Calculated properties

When non-crystalline La₀.₄₆Hf₀.₃₆Si₀.₁₈O₁.₇₇ is calculated with r²SCAN+rVV10 (remark: a learned potential made the glass), the amorphous limit of thermal conductivity (Cahill–Pohl) at 300 K is 0.79 W/(m·K), the high-temperature k_min from the Cahill model is 0.86 W/(m·K), the longitudinal wave velocity is 4.53 km s⁻¹ and the shear wave speed is 2.30 km s⁻¹.